- Ge(OEt)4 adsorbed on bare Cu(111), adsorbed without dissociation, 0.67/nm²: r²SCAN+rVV10 (remark: at best metastable, as a reacted form is lower in r2SCAN+rVV10) shortest O-Cu bond length between adsorbate and surface 2.25 Å, largest change in carbon-oxygen bond length on adsorption 0.025 Å, largest change in germanium-oxygen bond length on adsorption 0.022 Å